Relaxed structures from a DFT study of interstitial H near the interface of SiO2 on the polar faces of 4H-SiC (model 3)

They can include metastable forms and reference structures, such as a clean host or a free molecule. Learned potentials proposed many of the starting structures, and made any amorphous part.

A periodic cell (C182H17O124Si238, charge +1), relaxed in HSE06:
561
Lattice="10.6704 11.089 0 -11.524 11.089 0 -0.2774 0.1456 26.3739" pbc="T T T"
C 4.115 4.494 0.611
C 3.273 7.484 0.593
C 3.69 15.586 0.611
C 2.845 18.576 0.595
C -0.971 3.015 0.739
C -5.592 9.648 0.688
C 5.506 9.646 0.685
C -3.493 11.879 0.68
C 7.604 11.88 0.679
C -6.498 12.615 0.71
C 4.6 12.617 0.707
C -1.397 14.103 0.738
C -4.393 14.853 0.685
C 6.705 14.856 0.684
C 0.036 0.056 0.756
C 1.954 2.184 0.756
C 1.15 5.222 0.753
C -1.805 5.97 0.8
C -4.788 6.712 0.77
C 6.309 6.71 0.768
C 0.331 8.174 0.799
C -2.588 8.98 0.822
C 8.51 8.981 0.819
C -8.689 10.414 0.84
C 2.41 10.414 0.837
C -0.391 11.144 0.756
C 1.528 13.273 0.754
C 0.725 16.311 0.753
C -2.229 17.057 0.797
C -0.095 19.263 0.799
Si -7.813 13.84 1.242
Si 3.284 13.843 1.241
Si 0.723 3.499 1.344
Si -2.253 4.245 1.327
Si 2.862 5.74 1.266
Si -6.09 7.943 1.307
Si 5.009 7.942 1.302
Si -6.913 10.886 1.289
Si 4.185 10.887 1.283
Si -1.755 12.354 1.281
Si 9.342 12.355 1.281
Si -4.789 13.117 1.315
Si 6.308 13.119 1.313
Si 0.297 14.588 1.344
Si -2.679 15.333 1.325
Si -5.68 16.07 1.305
Si 5.417 16.073 1.308
Si 2.436 16.832 1.27
Si -3.497 18.294 1.349
Si -0.109 6.458 1.372
Si -3.072 7.206 1.355
Si 2.027 8.66 1.373
Si -0.872 9.448 1.411
Si -3.924 10.184 1.372
Si 7.174 10.185 1.369
Si -0.534 17.546 1.372
Si 1.6 19.75 1.379
Si -1.297 20.537 1.411
Si -9.902 11.635 1.628
Si 1.196 11.636 1.626
C 0.744 3.5 3.236
C -2.245 4.239 3.222
C 2.882 5.731 3.18
C -3.083 7.217 3.239
C -6.091 7.943 3.204
C 5.009 7.943 3.2
C -3.933 10.163 3.245
C 7.166 10.165 3.241
C -6.931 10.888 3.204
C 4.167 10.891 3.199
C -1.796 12.365 3.206
C 9.301 12.367 3.205
C -4.798 13.11 3.204
C 6.299 13.113 3.203
C -7.804 13.85 3.17
C 3.293 13.852 3.169
C 0.318 14.588 3.236
C -2.672 15.326 3.22
C -5.667 16.068 3.196
C 5.429 16.071 3.198
C 2.456 16.821 3.182
C -3.508 18.305 3.233
C -0.101 6.461 3.257
C 2.038 8.668 3.263
C -0.923 9.427 3.289
C -0.526 17.549 3.256
C 1.611 19.756 3.265
C -1.348 20.516 3.288
C -9.912 11.634 3.419
C 1.186 11.634 3.416
Si 2.456 3.999 3.823
Si -3.525 5.476 3.839
Si 4.583 6.215 3.821
Si 6.726 8.435 3.837
Si -5.225 11.387 3.848
Si 5.873 11.39 3.844
Si -3.087 13.598 3.837
Si 8.011 13.6 3.837
Si -6.089 14.343 3.818
Si 5.007 14.347 3.819
Si 2.03 15.093 3.829
Si -3.949 16.564 3.834
Si 4.154 17.306 3.832
Si 0.309 1.794 3.908
Si -0.535 4.737 3.861
Si 1.607 6.945 3.863
Si -1.374 7.698 3.881
Si -4.378 8.433 3.85
Si -7.357 9.169 3.863
Si 3.742 9.173 3.85
Si 0.764 9.889 3.94
Si -2.221 10.654 3.874
Si 8.88 10.655 3.871
Si -8.181 12.137 3.888
Si 2.916 12.141 3.884
Si -0.118 12.884 3.908
Si -0.961 15.826 3.861
Si 1.183 18.034 3.871
Si -1.798 18.786 3.877
Si 0.34 20.976 3.946
C 2.461 3.996 5.729
C -3.521 5.476 5.736
C 4.589 6.217 5.721
C -4.377 8.428 5.744
C 6.731 8.432 5.732
C 3.742 9.177 5.749
C -5.224 11.383 5.742
C 5.874 11.385 5.739
C -3.088 13.601 5.736
C 8.009 13.603 5.736
C -6.083 14.344 5.719
C 5.014 14.346 5.719
C 2.034 15.091 5.733
C -3.947 16.564 5.732
C 4.159 17.307 5.729
C 0.32 1.79 5.789
C -0.525 4.742 5.758
C 1.611 6.952 5.76
C -1.377 7.696 5.773
C -7.359 9.174 5.758
C 0.757 9.906 5.816
C -2.229 10.648 5.767
C 8.87 10.65 5.763
C -8.195 12.135 5.774
C 2.901 12.136 5.771
C -0.108 12.878 5.788
C -0.953 15.829 5.755
C 1.184 18.041 5.763
C -1.803 18.785 5.768
C 0.334 20.991 5.82
Si 2.887 5.712 6.343
Si 5.03 7.942 6.324
Si -4.8 13.109 6.347
Si 6.296 13.115 6.345
Si -5.656 16.068 6.341
Si 5.437 16.074 6.347
Si 0.756 3.514 6.383
Si -2.235 4.245 6.355
Si -0.097 6.465 6.386
Si -3.091 7.201 6.367
Si -6.084 7.936 6.37
Si 2.036 8.678 6.377
Si -0.957 9.416 6.41
Si -3.942 10.148 6.369
Si 7.16 10.155 6.361
Si -6.926 10.893 6.382
Si 4.172 10.901 6.375
Si -9.913 11.642 6.403
Si 1.184 11.647 6.402
Si -1.812 12.374 6.382
Si 9.286 12.376 6.381
Si -7.781 13.86 6.367
Si 3.314 13.866 6.366
Si 0.331 14.605 6.383
Si -2.66 15.331 6.353
Si 2.46 16.811 6.373
Si -0.521 17.554 6.385
Si -3.51 18.288 6.358
Si 1.614 19.758 6.409
Si -1.379 20.505 6.409
C -2.224 4.25 8.238
C 5.051 7.946 8.232
C -4.804 13.106 8.23
C 6.294 13.109 8.229
C 3.305 13.863 8.248
C -2.653 15.336 8.235
C -5.662 16.071 8.231
C 5.435 16.075 8.233
C -3.505 18.292 8.243
C 0.767 3.517 8.275
C 2.892 5.724 8.252
C -0.084 6.477 8.284
C -3.082 7.203 8.251
C -6.088 7.933 8.258
C 2.044 8.68 8.287
C -0.947 9.42 8.304
C -3.939 10.139 8.257
C 7.162 10.144 8.25
C -6.935 10.891 8.264
C 4.162 10.895 8.261
C -9.919 11.644 8.297
C 1.179 11.641 8.3
C -1.808 12.368 8.258
C 9.292 12.372 8.256
C -7.791 13.864 8.252
C 0.334 14.602 8.273
C 2.455 16.813 8.264
C -0.516 17.564 8.275
C 1.608 19.764 8.297
C -1.379 20.509 8.299
Si 3.358 7.453 8.688
Si -3.941 3.756 8.831
Si -4.365 14.836 8.829
Si 2.041 2.279 8.92
Si -0.951 3.005 8.873
Si 4.159 4.482 8.89
Si 1.178 5.236 8.914
Si -1.799 5.98 8.881
Si -4.79 6.712 8.864
Si 0.325 8.198 8.946
Si -2.655 8.914 8.92
Si -5.653 9.656 8.882
Si 5.455 9.68 8.871
Si -8.64 10.4 8.915
Si 2.461 10.412 8.92
Si -0.536 11.15 8.932
Si 10.562 11.146 8.928
Si -3.516 11.869 8.859
Si 7.584 11.876 8.855
Si -6.521 12.622 8.869
Si 4.577 12.633 8.867
Si 1.613 13.375 8.918
Si -1.377 14.091 8.871
Si 3.725 15.58 8.885
Si 0.754 16.328 8.91
Si -2.22 17.066 8.874
Si -5.196 17.787 8.853
Si 2.879 18.527 8.92
Si -0.097 19.284 8.942
Si -3.077 20.005 8.913
H 2.459 7.194 10.183
C -3.937 3.755 10.693
C -4.781 6.715 10.74
C -3.525 11.858 10.73
C 7.568 11.855 10.725
C 4.562 12.624 10.749
C -1.38 14.082 10.748
C -4.368 14.843 10.691
C -5.222 17.8 10.726
C -0.12 0.064 10.836
C -0.953 2.991 10.75
C 4.137 4.485 10.788
C 1.18 5.241 10.824
C -1.778 5.985 10.765
C -2.646 8.904 10.832
C -5.659 9.648 10.765
C 5.427 9.646 10.752
C -8.647 10.405 10.807
C 2.448 10.409 10.819
C -0.547 11.157 10.841
C -6.535 12.621 10.752
C -9.483 13.376 10.827
C 1.614 13.381 10.826
C 3.714 15.578 10.777
C 0.744 16.333 10.808
C -2.213 17.073 10.757
C 2.868 18.521 10.827
C -3.076 19.992 10.824
C 3.225 7.413 10.946
C 0.337 8.216 10.876
C -0.095 19.299 10.86
Si -2.221 4.247 11.306
Si -5.228 4.986 11.298
Si -4.807 13.108 11.275
Si 6.291 13.112 11.273
Si -2.648 15.336 11.301
Si -5.653 16.067 11.301
Si 0.729 3.506 11.415
Si -3.079 7.158 11.434
Si -6.078 7.917 11.385
Si 5.036 7.924 11.359
Si -3.95 10.139 11.382
Si 7.151 10.138 11.375
Si -6.931 10.888 11.388
Si 4.166 10.9 11.391
Si -9.924 11.644 11.436
Si 1.167 11.662 11.442
Si -1.865 12.386 11.425
Si 9.232 12.379 11.421
Si 0.305 14.61 11.408
Si -3.504 18.247 11.426
Si -0.094 6.479 11.475
Si -9.052 8.696 11.488
Si -0.963 9.446 11.519
Si -7.768 13.853 11.473
Si 3.329 13.872 11.468
Si 2.44 16.793 11.472
Si -0.518 17.569 11.459
Si -1.379 20.526 11.508
Si 2.858 5.625 11.568
Si 1.998 8.759 11.58
C -2.193 4.259 13.127
C -5.247 4.991 13.11
C -4.815 13.089 13.082
C 6.282 13.089 13.08
C -2.623 15.349 13.12
C -5.677 16.079 13.111
C 4.996 7.879 13.229
C 7.128 10.11 13.245
C 0.701 3.519 13.294
C -6.074 7.883 13.255
C -3.964 10.113 13.254
C -6.913 10.885 13.27
C 4.184 10.889 13.271
C -9.926 11.68 13.316
C 1.169 11.688 13.323
C -1.922 12.398 13.35
C 9.172 12.392 13.341
C 0.274 14.618 13.285
C -3.51 18.197 13.344
C -0.069 6.494 13.387
C -3.076 7.109 13.356
C -9.021 8.727 13.419
C 3.363 13.877 13.445
C 2.431 16.771 13.428
C -0.497 17.584 13.377
C 2.852 5.661 13.485
C 2.061 8.741 13.476
C -0.953 9.469 13.478
C -7.735 13.869 13.452
C -1.378 20.552 13.465
Si 0.226 1.792 13.835
Si -2.823 2.659 13.847
Si -4.364 8.354 13.834
Si 6.728 8.354 13.815
Si -5.206 11.425 13.766
Si 5.894 11.429 13.764
Si -0.198 12.9 13.839
Si -3.25 13.75 13.846
Si -0.591 4.763 13.893
Si -3.568 5.267 13.869
Si 4.631 6.135 13.868
Si -8.172 12.109 13.918
Si 2.925 12.122 13.918
Si -5.88 14.39 13.88
Si 5.217 14.396 13.876
Si -1.02 15.859 13.883
Si -3.994 16.355 13.866
Si 4.2 17.231 13.856
Si -1.396 7.69 14.014
Si -7.246 9.162 13.956
Si 3.848 9.174 13.966
Si -2.333 10.67 13.994
Si 8.77 10.662 13.983
Si 1.955 15.013 14.033
Si 1.218 18.093 14.031
Si -1.821 18.778 14.001
Si 2.375 3.893 14.066
Si 1.63 6.999 14.065
Si -10.297 9.994 14.06
Si 0.781 10.018 14.094
C -3.941 3.732 15.088
C -4.368 14.825 15.087
O 0.066 1.858 15.443
O 6.69 8.245 15.435
O 6.026 11.648 15.377
O -5.077 11.653 15.377
O -0.342 12.973 15.449
O -0.883 4.846 15.521
O 4.876 5.951 15.471
H -1.412 7.66 15.495
O -4.394 8.251 15.457
O -8.12 11.931 15.538
O 2.985 11.925 15.536
O -1.335 15.931 15.51
O 4.424 17.023 15.463
H -1.851 18.748 15.482
O -6.868 9.142 15.582
O 4.232 9.135 15.585
O -2.649 10.682 15.624
O 8.453 10.674 15.614
O 2.028 3.61 15.686
O 1.739 7.198 15.695
O -10.092 10.241 15.703
O 0.98 10.276 15.73
O 1.615 14.738 15.661
O 1.343 18.302 15.664
H -3.939 3.726 16.172
H -4.362 14.819 16.172
Si -3.995 11.103 16.445
Si 7.113 11.102 16.441
Si 0.979 2.627 16.523
Si -5.549 8.74 16.48
Si 5.557 8.739 16.479
Si 0.579 13.759 16.512
Si -9.14 11.249 16.592
Si 1.956 11.278 16.603
Si -0.587 4.88 17.111
Si 4.726 6.047 17.07
Si -1.023 15.992 17.096
Si 4.276 17.131 17.06
Si 1.861 6.747 17.248
Si 1.432 17.86 17.221
O -4.804 9.948 17.261
O 6.309 9.942 17.255
O -9.853 12.516 17.332
O 1.276 12.568 17.331
O -0.038 3.409 17.504
O 0.617 5.825 17.526
O 3.191 5.884 17.473
O -5.887 7.527 17.488
O 5.23 7.531 17.496
O -3.62 12.285 17.456
O 7.489 12.278 17.457
O -0.43 14.541 17.501
O 0.15 16.984 17.476
O 2.741 16.969 17.471
O -8.382 10.534 17.809
O 2.701 10.546 17.816
O -6.007 15.945 17.79
O 5.069 15.943 17.786
O -1.767 5.512 18.022
O -2.202 16.597 18.029
O 1.825 7.84 18.433
O 1.401 18.943 18.418
Si -3.916 12.747 18.954
Si 7.18 12.749 18.951
O -4.476 14.26 18.998
O 6.608 14.257 18.98
Si -5.784 15.186 19.2
Si 5.3 15.184 19.191
Si -1.474 6.28 19.449
O -0.585 7.651 19.431
Si -8.51 10.536 19.424
Si 2.577 10.538 19.432
Si -1.899 17.374 19.45
O -1.007 18.743 19.43
O -7.043 14.264 19.626
O 4.045 14.259 19.623
Si 0.911 8.219 19.731
O -4.991 11.768 19.679
O 6.109 11.767 19.678
Si 0.491 19.312 19.721
O -9.931 9.832 19.837
O 1.159 9.828 19.841
O -2.521 12.671 19.77
O 8.572 12.69 19.774
O -7.258 9.622 19.915
O 3.832 9.624 19.914
O -2.923 6.697 20.001
O -3.347 17.798 20.001
O -8.451 12.034 20.053
O 2.634 12.033 20.066
O -5.098 5.211 20.322
O -5.519 16.307 20.327
O -0.694 5.181 20.362
O -1.121 16.277 20.368
O -5.226 7.86 20.515
O 5.868 7.866 20.509
Si -4.323 6.55 20.781
Si -7.668 13.272 20.756
Si 3.423 13.273 20.759
Si -4.747 17.65 20.781
Si -6.317 8.937 21.037
Si 4.775 8.938 21.035
O 1.358 7.627 21.181
O 0.941 18.718 21.17
Si -5.238 11.689 21.29
Si 5.857 11.69 21.288
Si -2.459 12.757 21.376
Si 8.631 12.77 21.381
O -5.504 10.159 21.74
O 5.587 10.161 21.739
O -6.491 12.629 21.664
O 4.604 12.63 21.661
O -8.588 14.147 21.747
O -1.664 3.174 21.817
Si -0.738 4.488 21.819
O -2.073 14.247 21.805
O 2.509 14.15 21.752
Si -1.163 15.571 21.819
O -7.284 8.146 22.049
O 3.809 8.142 22.045
O -1.403 11.718 22.005
O 9.694 11.737 22.008
O -3.914 12.325 21.968
O 7.179 12.326 21.97
O 2.799 5.706 22.096
O 2.375 16.799 22.099
Si 2.473 7.281 22.303
Si 2.048 18.375 22.301
O 0.705 4.144 22.426
O -3.98 6.367 22.356
O 0.28 15.24 22.431
O -4.406 17.476 22.356
Si 2.303 4.257 22.617
Si 1.878 15.352 22.622
O -1.452 5.538 22.794
O -1.894 16.602 22.802
O -2.329 9.616 23.279
O 8.759 9.635 23.278
Si -2.845 5.982 23.428
Si -3.276 17.081 23.43
Si -1.592 11.048 23.453
Si 9.503 11.063 23.455
O 2.03 7.595 23.867
O 1.6 18.692 23.864
O -11.223 11.047 24.126
O -0.124 11.041 24.125
O 2.705 4.189 24.202
O 2.283 15.283 24.205
O -2.446 7.262 24.309
O -2.848 18.363 24.295
Si -3.029 8.731 24.437
Si -3.448 19.825 24.433
O -3.337 4.902 24.495
O -4.634 8.638 24.54
O 6.47 8.623 24.544
O -2.503 11.897 24.471
O 8.595 11.917 24.473
O -3.797 16.027 24.508
O -6.259 15.188 24.628
O 4.848 15.218 24.623
O -7.129 9.11 24.702
O 3.976 9.098 24.698
O -5.149 11.117 24.689
O 5.959 11.101 24.683
O -4.356 13.528 24.675
O 6.704 13.515 24.679
O 4.082 6.393 24.772
O 3.651 17.494 24.773
Si 3.91 4.811 25.112
Si -7.924 7.733 25.057
Si 3.179 7.723 25.055
Si 3.486 15.912 25.114
Si -5.709 9.682 25.207
Si 5.395 9.67 25.204
Si -3.932 12.083 25.2
Si 7.162 12.08 25.2
Si -4.773 14.965 25.205
Si 6.326 14.965 25.203
Si -10.702 11.49 25.576
Si 0.395 11.488 25.575
O 1.364 1.97 25.732
O 0.937 13.058 25.73
O -2.54 9.406 25.813
O 8.559 9.413 25.811
O -9.356 10.558 25.808
O 1.742 10.557 25.805
H -1.214 3.185 26.015
H 0.817 5.359 26.029
H -5.047 6.861 26.05
H 6.051 6.857 26.047
H -6.768 12.743 25.986
H 4.331 12.747 25.983
H -1.64 14.271 26.015
H 0.394 16.448 26.029
H -2.053 6.135 26.085
H 0.051 8.33 26.076
H -2.476 17.221 26.082
H -0.373 19.42 26.077
